Calculated properties

| Formula | Space group | System | Theory | Remark | Result |
|---|---|---|---|---|---|
| MgO | Fm-3m | Na on Mg's site, charge 0, spin 1/2, about Cs symmetry, nucleus: O with 5 Mg at 2.02 to 2.12 Å and 1 Na at 2.21 Å, 3.09 Å from the atom with the most spin | HSE06 | HSE06, which gave the structure, may spread the hole too far; its structure isn't quite that of the measured centre | smallest-magnitude principal value of the ¹⁷O hyperfine tensor 5.21 MHz; ¹⁷O A-tensor eigenvalue of intermediate magnitude 5.28 MHz; principal component of A(¹⁷O) with the largest absolute value -20.2 MHz; core spin-polarisation contribution to A_iso(¹⁷O) 7.10 MHz |
| Si on C's site near the interface of Al2O3 on 4H-SiC(0001) | - | 0.5 Å into the 4H-SiC from interface 2, the C face, (000-1), of 4H-SiC against Al2O3, at a site bonded to 1 O + 3 Si | TASK | one site in one model; involves a charge that breaks a bond of the interface's own; not converged with the cell's size; the same calculation in HSE06 missed its lab check | Hubbard U of the defect level, U_eff, with q = 0 as the middle charge state 0.64 eV; Hubbard U of the defect level, U_eff, with q = -1 as the middle charge state 0.02 eV |